Simulation summary

Hf$_2$SnS$_4$Se$_2$ (space group No. 164), +1.8% shear strain between [0001] and [1-100] by HSE06+D3 => mean distance to the nearest neighbour 2.585 Å, shortest distance from Hf to its first shell of neighbours 2.546 Å, longest distance from Hf to its first shell of neighbours 2.548 Å
Pd5CdSe (space group P4/mmm), on the lattice of Pd5InSe by r2SCAN => mean distance to the nearest neighbour 2.627 Å, mean distance from the Cd site to its 12 nearest neighbours 2.852 Å
YCu$_2$In (space group No. 225), on the lattice of HfCu2In by r2SCAN => mean distance to the nearest neighbour 2.749 Å, mean distance from the Y site to its 8 nearest neighbours 2.749 Å
TiMoZnAl (space group No. 47), on the lattice of TiMoAuAl by r2SCAN => mean distance to the nearest neighbour 2.673 Å, mean distance from the Zn site to its 12 nearest neighbours 2.830 Å
BaPdSnSi$_2$ (space group No. 107), +1.5% shear strain between [001] and [110] by r2SCAN => mean distance to the nearest neighbour 2.731 Å, shortest distance from Sn to its first shell of neighbours 2.776 Å, longest distance from Sn to its first shell of neighbours 2.804 Å
Ga$_2$Al$_5$P$_7$ (space group No. 160), on the lattice of Ga2Al5As7 by r2SCAN => mean distance to the nearest neighbour 2.456 Å, mean distance from the P site to its 4 nearest neighbours 2.457 Å
MgGaAlSeSTe$_2$ (space group No. 1), +1.5% biaxial strain in the (010) plane, other dimensions held by r2SCAN => mean distance to the nearest neighbour 2.440 Å, longest distance from Ga to its first shell of neighbours 2.629 Å
BaCuZnIn (space group No. 160), on the lattice of BaPtZnIn by r2SCAN => mean distance to the nearest neighbour 2.858 Å, mean distance from the Cu site to its 6 nearest neighbours 2.683 Å
CdCN$_2$ (space group No. 166), +1.5% uniaxial strain along [1-100], other dimensions held by PBEsol => mean distance to the nearest neighbour 1.519 Å, shortest distance from N to its first shell of neighbours 1.237 Å, longest distance from N to its first shell of neighbours 1.237 Å
Cd$_8$S$_6$TeSe (space group No. 6), on the lattice of Hg8S6TeSe by r2SCAN => mean distance to the nearest neighbour 2.589 Å, mean distance from the Cd site to its 4 nearest neighbours 2.618 Å
Cd4Zn3S5Te2 (space group R3m), +1% biaxial strain in the (0001) plane, other dimensions held by r2SCAN => mean distance to the nearest neighbour 2.495 Å, shortest distance from Cd to its first shell of neighbours 2.519 Å, longest distance from Cd to its first shell of neighbours 2.818 Å
BaCu$_3$In (space group No. 107), on the lattice of BaAg3In by r2SCAN => mean distance to the nearest neighbour 2.816 Å, mean distance from the Cu site to its first shell of neighbours 2.732 Å
Ta3MoO6 (space group R3), on the lattice of V3MoO6 by r2SCAN => mean distance to the nearest neighbour 1.977 Å, mean distance from the Ta site to its 6 nearest neighbours 2.048 Å
In4Al2NSbAs4 (space group Pm), +1.5% uniaxial strain along [100], other dimensions held by r2SCAN => mean distance to the nearest neighbour 2.435 Å, shortest distance from N to its first shell of neighbours 2.185 Å, longest distance from N to its first shell of neighbours 2.346 Å
CaZnGa2Al (space group I-4m2), +3% biaxial strain in the (001) plane, other dimensions held by r2SCAN => mean distance to the nearest neighbour 2.702 Å, shortest distance from Zn to its first shell of neighbours 2.621 Å, longest distance from Zn to its first shell of neighbours 2.621 Å
AgInGa (space group No. 46), on the lattice of AgInSn by PBEsol => mean distance to the nearest neighbour 2.902 Å, mean distance from the Ga site to its 15 nearest neighbours 3.359 Å
Ba$_2$Hg$_3$Ga (space group No. 25), on the lattice of Ba2Ag3Ga by PBEsol => mean distance to the nearest neighbour 2.917 Å, mean distance from the Hg site to its 3 nearest neighbours 2.757 Å
ScHfTaO$_6$ (space group No. 102), +4.5% uniaxial strain along [100], other dimensions held by r2SCAN => mean distance to the nearest neighbour 2.033 Å, shortest distance from Sc to its first shell of neighbours 2.136 Å, longest distance from Sc to its first shell of neighbours 2.162 Å
HfNbC2 (space group R3m), on the lattice of TiNbC2 by r2SCAN => mean distance to the nearest neighbour 2.195 Å, mean distance from the Hf site to its 6 nearest neighbours 2.233 Å
W$_2$Co$_3$Al (space group No. 65), on the lattice of Ti2Co3Al by r2SCAN => mean distance to the nearest neighbour 2.529 Å, mean distance from the W site to its 8 nearest neighbours 2.554 Å
MgCdSeS (space group No. 25), -2.25% biaxial strain in the (001) plane, other dimensions held by HSE06 => mean distance to the nearest neighbour 2.648 Å, shortest distance from Se to its first shell of neighbours 2.637 Å, longest distance from Se to its first shell of neighbours 2.775 Å
Rb$_3$Bi$_3$Te$_2$SSe$_3$ (space group No. 8), on the lattice of K3Bi3Te2SSe3 by HSE06 => mean distance to the nearest neighbour 3.006 Å, mean distance from the Rb site to its 6 nearest neighbours 3.423 Å
Ba2SrMg (space group P4/mmm), on the lattice of Ba2SrZn by r2SCAN => mean distance to the nearest neighbour 3.787 Å, mean distance from the Mg site to its 8 nearest neighbours 3.654 Å
Mg$_2$BeZnS$_4$ (space group No. 160), on the lattice of Mg2BeCdS4 by PBEsol => mean distance to the nearest neighbour 2.325 Å, mean distance from the Zn site to its 4 nearest neighbours 2.371 Å